DFT (PBEsol) run on Ni2Lu Laves phase [Fd-3m] finished: lowest optical phonon at the zone centre (negative if imaginary) = 117.8 cm⁻¹
DFT (PBEsol) run on AlBN2 [P-4m2], biaxially strained by -3% in the (110) plane finished: energy relative to the unstrained cell = 23.54 meV/atom, mean in-plane stress, positive in tension = -16.12 GPa
r2SCAN meta-GGA run on Lu3ScGe4 [Cm], +2% biaxial strain in the (010) plane, other dimensions held finished: mean distance to the nearest neighbour = 2.782 Å, shortest distance from Ge to its first shell of neighbours = 2.672 Å, longest distance from Ge to its first shell of neighbours = 3.211 Å
HSE06+D3 run on SnTiS2Se2 [P-3m1] finished: calculated smallest direct gap = 0.980 eV